Within PBEsol, from the optical spectrum, Nb8MoC8 (space group P-31m) (wavelength: 633, thickness: 10) is found to have a plasma frequency of the conduction electrons of 3.79 eV.

Within PBE, from the optical spectrum, hexagonal C2 Ca1 Cr1 (space group P63/mmc) (wavelength: 633, thickness: 10) is found to have a plasma frequency of the conduction electrons of 2.85 eV.

hexagonal ZrI3 (zirconium triiodide) (space group P63/mcm) was studied in r2SCAN+rVV10, from the optical spectrum, where its plasma frequency of the conduction electrons equals 2.24 eV.

Within PBEsol, from the optical spectrum, tetragonal Ba1 Be1 Ni1 P2 (space group I-4m2) (wavelength: 800, thickness: 10) is found to have a plasma frequency of the conduction electrons of 4.18 eV.